First-principles data

1. AlB3N3P [Cm, monoclinic], +1% biaxial strain in the (001) plane: GFN1-xTB (tight binding) (remark: doubtful) hole mass (harmonic mean over directions) 0.501 m_e
2. Ag2O3 (silver(III) oxide) [Fdd2, orthorhombic], +2.4% uniaxial strain along [001]: DFT (PBE) hole mass (harmonic mean over directions) 3.500 m_e, energy relative to the unstrained cell 0.480 meV/atom, uniaxial stress, positive in tension 0.675 GPa
3. NaLiTaNbO6 [R3, rhombohedral], +0.75% biaxial strain in the (0001) plane: vdW-DF-cx hole mass (harmonic mean over directions) 2.411 m_e, energy relative to the unstrained cell 0.871 meV/atom, mean in-plane stress, positive in tension 1.676 GPa
4. WO3 (tungsten trioxide) [P21/c, monoclinic]: DFT (r2SCAN) hole mass (harmonic mean over directions) 1.830 m_e